| formula | space group | theory | ΔH_f [eV/atom] |
|---|---|---|---|
| Y2ZrIr4Ge3 | P-4m2 | r2SCAN meta-GGA | -0.91 |
| K4LiCe3S8 | R-3m | r2SCAN+rVV10 | -1.89 |
| thallium tungsten chloride (Tl₃W₂Cl₉) | P6₃/mmc, No. 194 | r2SCAN+U+rVV10 | -1.15 |
| F₃GeHg | P-1, No. 2 | r2SCAN+rVV10 | -1.93 |
| Ni3Sn-type InSc₃ | - | r2SCAN meta-GGA | -0.38 |
| magnesium cobalt silicide (Mg₃Co₂Si) | Fd-3m, No. 227 | r2SCAN meta-GGA | -0.17 |
| Sc2FeAl3 | R-3m | r2SCAN meta-GGA | -0.46 |
| potassium strontium molybdenum oxide (K₃Sr₂MoO₆) | C2/m, No. 12 | r2SCAN+U | -2.30 |
| lithium gadolinium iron oxide (LiGd₂FeO₆) | R-3, No. 148 | r2SCAN+U | -2.69 |
| intermetallic Ta₄Nb₃Re | P4/mmm, No. 123 | r2SCAN meta-GGA | -0.13 |
| yttrium palladium silver germanide (Y₂Pd₃AgGe₄) | P-4m2, No. 115 | r2SCAN meta-GGA | -0.69 |
| Ba3BP3O12 | Ibca | r2SCAN meta-GGA | -2.97 |
| titanium tin hydride (Ti₃SnH₂) | Ama2, No. 40 | r2SCAN meta-GGA | -0.47 |
| rubidium technetium phosphide (Rb₆TcP₄) | P6₃mc, No. 186 | r2SCAN+rVV10 | -0.46 |
| CrCo2Pt9 | P4/mmm | r2SCAN meta-GGA | -0.20 |
| intermetallic Ti₂RhPt₆ | C2/m, No. 12 | r2SCAN meta-GGA | -0.76 |
| intermetallic La₃TaPd₁₂ | P4/mmm, No. 123 | r2SCAN meta-GGA | -0.72 |
| Mn₂O₂₄P₆SnTi₃ | R3, No. 146 | r2SCAN+U | -2.64 |
| As₄Ba₉S₁₅ | R3m, No. 160 | r2SCAN+rVV10 | -1.71 |
| barium gold indium antimonide (Ba₂Au₃InSb₄) | P-4m2, No. 115 | r2SCAN+rVV10 | -0.63 |
| Br₂FLa₂N | Ibam, No. 72 | r2SCAN meta-GGA | -2.76 |
| MnRb₂S₂Se | C2/m, No. 12 | r2SCAN+rVV10 | -1.08 |
| Au₂KS₄Sb | I222, No. 23 | r2SCAN+rVV10 | -0.41 |
| CuI2Br4 | P1 | r2SCAN+rVV10 | -0.14 |